We ran DFT-r2SCAN on orthorhombic Sc$_6$Ru$_5$Si (#65) and found that its Drude plasma frequency is 4.40 eV, its r.m.s. Fermi speed is 4.97 ×10⁵ m/s, its figure of merit ρ$_{0λ}$ is 14.2 ×10⁻¹⁶ Ω m², its lowest plasma frequency ω$_p$ is 3.84 eV, its ħω_p (max) is 5.10 eV and its figure of merit ρλ along the optimal transport axis is 11.7 ×10⁻¹⁶ Ω m².

We ran DFT-r2SCAN on orthorhombic V$_6$PtGa (#38) and found that its Drude plasma frequency is 2.49 eV, its r.m.s. Fermi speed is 1.95 ×10⁵ m/s, its figure of merit ρ$_{0λ}$ is 17.3 ×10⁻¹⁶ Ω m², its lowest plasma frequency ω$_p$ is 2.41 eV, its ħω_p (max) is 2.60 eV and its figure of merit ρλ along the optimal transport axis is 16.7 ×10⁻¹⁶ Ω m².

When hexagonal La$_3$RhGa$_3$Ge$_2$ (#189) is calculated with DFT-r2SCAN, the Drude plasma frequency is 2.67 eV, the r.m.s. Fermi speed is 3.78 ×10⁵ m/s, the figure of merit ρ$_{0λ}$ is 27.8 ×10⁻¹⁶ Ω m², the lowest plasma frequency ω$_p$ is 2.26 eV, the ħω_p (max) is 3.35 eV and the figure of merit ρλ along the optimal transport axis is 15.9 ×10⁻¹⁶ Ω m².

When rhombohedral La$_2$SeCl$_2$ (#166) is calculated with r2SCAN+rVV10, the Drude plasma frequency is 3.28 eV, the r.m.s. Fermi speed is 5.28 ×10⁵ m/s, the figure of merit ρ$_{0λ}$ is 25.3 ×10⁻¹⁶ Ω m², the lowest plasma frequency ω$_p$ is 0.31 eV, the ħω_p (max) is 4.01 eV and the figure of merit ρλ along the optimal transport axis is 16.9 ×10⁻¹⁶ Ω m².

When tetragonal LaZn$_2$Si$_2$ (#123) is calculated with DFT-r2SCAN, the Drude plasma frequency is 5.19 eV, the r.m.s. Fermi speed is 8.36 ×10⁵ m/s, the figure of merit ρ$_{0λ}$ is 15.8 ×10⁻¹⁶ Ω m², the lowest plasma frequency ω$_p$ is 5.02 eV, the ħω_p (max) is 5.27 eV and the figure of merit ρλ along the optimal transport axis is 15.2 ×10⁻¹⁶ Ω m².

We ran DFT-r2SCAN on monoclinic Ca$_2$Ag$_3$F$_8$ (#12) and found that its Drude plasma frequency is 0.56 eV, its r.m.s. Fermi speed is 0.52 ×10⁵ m/s, its figure of merit ρ$_{0λ}$ is 90.7 ×10⁻¹⁶ Ω m², its lowest plasma frequency ω$_p$ is 0.47 eV, its ħω_p (max) is 0.68 eV and its figure of merit ρλ along the optimal transport axis is 69.5 ×10⁻¹⁶ Ω m².

We ran DFT-r2SCAN on monoclinic Pt$_6$Zn$_3$Ga (#11) and found that its Drude plasma frequency is 4.06 eV, its r.m.s. Fermi speed is 5.12 ×10⁵ m/s, its figure of merit ρ$_{0λ}$ is 16.7 ×10⁻¹⁶ Ω m², its lowest plasma frequency ω$_p$ is 3.15 eV, its ħω_p (max) is 4.64 eV and its figure of merit ρλ along the optimal transport axis is 13.1 ×10⁻¹⁶ Ω m².

We ran r2SCAN+rVV10 on orthorhombic Cr$_2$Te$_2$BrCl (#25) and found that its Drude plasma frequency is 1.54 eV, its r.m.s. Fermi speed is 3.20 ×10⁵ m/s, its figure of merit ρ$_{0λ}$ is 80.6 ×10⁻¹⁶ Ω m², its lowest plasma frequency ω$_p$ is 0.31 eV, its ħω_p (max) is 2.02 eV and its figure of merit ρλ along the optimal transport axis is 37.3 ×10⁻¹⁶ Ω m².

We ran DFT-r2SCAN on orthorhombic Sr$_2$Pt$_4$In$_3$ (#64) and found that its Drude plasma frequency is 3.57 eV, its r.m.s. Fermi speed is 5.17 ×10⁵ m/s, its figure of merit ρ$_{0λ}$ is 21.7 ×10⁻¹⁶ Ω m², its lowest plasma frequency ω$_p$ is 3.18 eV, its ħω_p (max) is 3.89 eV and its figure of merit ρλ along the optimal transport axis is 18.4 ×10⁻¹⁶ Ω m².

When tetragonal BaRhPdSb$_2$ (#129) is calculated with DFT-r2SCAN, the Drude plasma frequency is 3.89 eV, the r.m.s. Fermi speed is 4.79 ×10⁵ m/s, the figure of merit ρ$_{0λ}$ is 16.5 ×10⁻¹⁶ Ω m², the lowest plasma frequency ω$_p$ is 1.13 eV, the ħω_p (max) is 4.70 eV and the figure of merit ρλ along the optimal transport axis is 11.4 ×10⁻¹⁶ Ω m².

When cubic YNi$_4$Pd (#216) is calculated with DFT-r2SCAN, the Drude plasma frequency is 3.27 eV, the r.m.s. Fermi speed is 2.40 ×10⁵ m/s, the figure of merit ρ$_{0λ}$ is 12.2 ×10⁻¹⁶ Ω m² and the current spin polarisation P is -10 %.

When tetragonal PrFeSi (#129) is calculated with DFT-r2SCAN, the Drude plasma frequency is 2.01 eV, the r.m.s. Fermi speed is 2.15 ×10⁵ m/s, the figure of merit ρ$_{0λ}$ is 29.6 ×10⁻¹⁶ Ω m², the lowest plasma frequency ω$_p$ is 1.85 eV, the ħω_p (max) is 2.30 eV and the figure of merit ρλ along the optimal transport axis is 23.7 ×10⁻¹⁶ Ω m².

When monoclinic La$_4$Bi$_2$SbTe (#10) is calculated with r2SCAN+rVV10, the Drude plasma frequency is 3.02 eV, the r.m.s. Fermi speed is 6.38 ×10⁵ m/s, the figure of merit ρ$_{0λ}$ is 34.4 ×10⁻¹⁶ Ω m², the lowest plasma frequency ω$_p$ is 2.99 eV, the ħω_p (max) is 3.04 eV and the figure of merit ρλ along the optimal transport axis is 33.8 ×10⁻¹⁶ Ω m².

We ran DFT-r2SCAN on Sc3NiPt2 (P4/mmm) and found that its Drude plasma frequency is 6.60 eV, its r.m.s. Fermi speed is 6.95 ×10⁵ m/s, its figure of merit ρ$_{0λ}$ is 8.13 ×10⁻¹⁶ Ω m², its lowest plasma frequency ω$_p$ is 6.49 eV, its ħω_p (max) is 6.65 eV and its figure of merit ρλ along the optimal transport axis is 8.01 ×10⁻¹⁶ Ω m².

We ran DFT-r2SCAN on trigonal Y$_4$In$_2$CN (#164) and found that its Drude plasma frequency is 3.67 eV, its r.m.s. Fermi speed is 5.18 ×10⁵ m/s, its figure of merit ρ$_{0λ}$ is 21.4 ×10⁻¹⁶ Ω m², its lowest plasma frequency ω$_p$ is 0.66 eV, its ħω_p (max) is 4.47 eV and its figure of merit ρλ along the optimal transport axis is 14.5 ×10⁻¹⁶ Ω m².

We ran DFT-r2SCAN on tetragonal BaRh$_2$P$_4$ (#139) and found that its Drude plasma frequency is 4.21 eV, its r.m.s. Fermi speed is 5.46 ×10⁵ m/s, its figure of merit ρ$_{0λ}$ is 16.2 ×10⁻¹⁶ Ω m², its lowest plasma frequency ω$_p$ is 3.46 eV, its ħω_p (max) is 4.53 eV and its figure of merit ρλ along the optimal transport axis is 13.7 ×10⁻¹⁶ Ω m².

We ran DFT-r2SCAN on monoclinic Mg$_8$RhCu$_2$ (#12) and found that its Drude plasma frequency is 5.74 eV, its r.m.s. Fermi speed is 8.23 ×10⁵ m/s, its figure of merit ρ$_{0λ}$ is 12.8 ×10⁻¹⁶ Ω m², its lowest plasma frequency ω$_p$ is 4.92 eV, its ħω_p (max) is 6.28 eV and its figure of merit ρλ along the optimal transport axis is 10.8 ×10⁻¹⁶ Ω m².

When Y3Rh8Bi (R3m) is calculated with DFT-r2SCAN, the Drude plasma frequency is 3.13 eV, the r.m.s. Fermi speed is 3.76 ×10⁵ m/s, the figure of merit ρ$_{0λ}$ is 19.5 ×10⁻¹⁶ Ω m², the lowest plasma frequency ω$_p$ is 3.08 eV, the ħω_p (max) is 3.15 eV and the figure of merit ρλ along the optimal transport axis is 18.9 ×10⁻¹⁶ Ω m².

We ran DFT-r2SCAN on monoclinic Cr$_3$NiAs$_4$ (#10) and found that its Drude plasma frequency is 3.48 eV, its r.m.s. Fermi speed is 5.39 ×10⁵ m/s, its figure of merit ρ$_{0λ}$ is 24.0 ×10⁻¹⁶ Ω m², its lowest plasma frequency ω$_p$ is 3.06 eV, its ħω_p (max) is 3.72 eV and its figure of merit ρλ along the optimal transport axis is 21.6 ×10⁻¹⁶ Ω m².

When tetragonal Hf$_4$MnPd$_{15}$ (#123) is calculated with DFT-r2SCAN, the Drude plasma frequency is 3.34 eV, the r.m.s. Fermi speed is 6.78 ×10⁵ m/s, the figure of merit ρ$_{0λ}$ is 31.3 ×10⁻¹⁶ Ω m², the lowest plasma frequency ω$_p$ is 2.77 eV, the ħω_p (max) is 3.59 eV and the figure of merit ρλ along the optimal transport axis is 26.4 ×10⁻¹⁶ Ω m².

We ran DFT-r2SCAN on monoclinic Y$_4$Ni$_4$In (#12) and found that its Drude plasma frequency is 3.09 eV, its r.m.s. Fermi speed is 3.16 ×10⁵ m/s, its figure of merit ρ$_{0λ}$ is 17.4 ×10⁻¹⁶ Ω m², its lowest plasma frequency ω$_p$ is 2.33 eV, its ħω_p (max) is 3.86 eV and its figure of merit ρλ along the optimal transport axis is 11.9 ×10⁻¹⁶ Ω m².

When hexagonal Sc$_2$RuIn$_3$ (#194) is calculated with DFT-r2SCAN, the Drude plasma frequency is 2.13 eV, the r.m.s. Fermi speed is 2.51 ×10⁵ m/s, the figure of merit ρ$_{0λ}$ is 30.6 ×10⁻¹⁶ Ω m², the lowest plasma frequency ω$_p$ is 2.13 eV, the ħω_p (max) is 2.14 eV and the figure of merit ρλ along the optimal transport axis is 29.1 ×10⁻¹⁶ Ω m².

We ran r2SCAN+rVV10 on monoclinic K$_2$Po$_5$ (#12) and found that its Drude plasma frequency is 1.90 eV, its r.m.s. Fermi speed is 7.78 ×10⁵ m/s, its figure of merit ρ$_{0λ}$ is 117 ×10⁻¹⁶ Ω m², its lowest plasma frequency ω$_p$ is 0.73 eV, its ħω_p (max) is 2.97 eV and its figure of merit ρλ along the optimal transport axis is 54.4 ×10⁻¹⁶ Ω m².

We ran r2SCAN+U on In2VF4 (Pbam) and found that its Drude plasma frequency is 0.38 eV, its r.m.s. Fermi speed is 2.34 ×10⁵ m/s, its figure of merit ρ$_{0λ}$ is 887 ×10⁻¹⁶ Ω m², its lowest plasma frequency ω$_p$ is 0.16 eV, its ħω_p (max) is 0.62 eV and its figure of merit ρλ along the optimal transport axis is 360 ×10⁻¹⁶ Ω m².

We ran DFT-r2SCAN on tetragonal Rh$_2$MoIn (#123) and found that its Drude plasma frequency is 5.63 eV, its r.m.s. Fermi speed is 6.03 ×10⁵ m/s, its figure of merit ρ$_{0λ}$ is 9.96 ×10⁻¹⁶ Ω m², its lowest plasma frequency ω$_p$ is 5.62 eV, its ħω_p (max) is 5.64 eV and its figure of merit ρλ along the optimal transport axis is 9.44 ×10⁻¹⁶ Ω m².

We ran DFT-r2SCAN on Ni4PtGa3 (Pmma) and found that its Drude plasma frequency is 4.09 eV, its r.m.s. Fermi speed is 3.75 ×10⁵ m/s, its figure of merit ρ$_{0λ}$ is 11.9 ×10⁻¹⁶ Ω m², its lowest plasma frequency ω$_p$ is 3.65 eV, its ħω_p (max) is 4.72 eV and its figure of merit ρλ along the optimal transport axis is 9.18 ×10⁻¹⁶ Ω m².

When triclinic Ag$_6$AuSb (#2) is calculated with DFT-r2SCAN, the Drude plasma frequency is 4.75 eV, the r.m.s. Fermi speed is 8.46 ×10⁵ m/s, the figure of merit ρ$_{0λ}$ is 19.6 ×10⁻¹⁶ Ω m², the lowest plasma frequency ω$_p$ is 4.51 eV, the ħω_p (max) is 4.87 eV and the figure of merit ρλ along the optimal transport axis is 18.3 ×10⁻¹⁶ Ω m².

We ran DFT-r2SCAN on orthorhombic Mg$_3$Ni$_4$Ge$_4$ (#71) and found that its Drude plasma frequency is 4.52 eV, its r.m.s. Fermi speed is 5.42 ×10⁵ m/s, its figure of merit ρ$_{0λ}$ is 14.1 ×10⁻¹⁶ Ω m², its lowest plasma frequency ω$_p$ is 4.02 eV, its ħω_p (max) is 5.33 eV and its figure of merit ρλ along the optimal transport axis is 10.9 ×10⁻¹⁶ Ω m².

We ran DFT-r2SCAN on tetragonal Sc$_5$NiAl$_4$ (#123) and found that its Drude plasma frequency is 3.30 eV, its r.m.s. Fermi speed is 4.27 ×10⁵ m/s, its figure of merit ρ$_{0λ}$ is 21.0 ×10⁻¹⁶ Ω m², its lowest plasma frequency ω$_p$ is 2.55 eV, its ħω_p (max) is 3.61 eV and its figure of merit ρλ along the optimal transport axis is 17.7 ×10⁻¹⁶ Ω m².

We ran DFT-r2SCAN on tetragonal LaIrPtGe$_2$ (#129) and found that its Drude plasma frequency is 3.93 eV, its r.m.s. Fermi speed is 5.72 ×10⁵ m/s, its figure of merit ρ$_{0λ}$ is 18.5 ×10⁻¹⁶ Ω m², its lowest plasma frequency ω$_p$ is 1.85 eV, its ħω_p (max) is 4.64 eV and its figure of merit ρλ along the optimal transport axis is 13.3 ×10⁻¹⁶ Ω m².

We ran DFT-r2SCAN on HfFeSb (F-43m) and found that its Drude plasma frequency is 3.08 eV, its r.m.s. Fermi speed is 4.26 ×10⁵ m/s, its figure of merit ρ$_{0λ}$ is 22.7 ×10⁻¹⁶ Ω m² and its current spin polarisation P is -100 %.

We ran DFT-r2SCAN on orthorhombic CoNi$_2$Pt (#25) and found that its Drude plasma frequency is 6.10 eV, its r.m.s. Fermi speed is 4.00 ×10⁵ m/s, its figure of merit ρ$_{0λ}$ is 7.10 ×10⁻¹⁶ Ω m², its lowest plasma frequency ω$_p$ is 5.67 eV, its ħω_p (max) is 6.65 eV and its figure of merit ρλ along the optimal transport axis is 5.51 ×10⁻¹⁶ Ω m².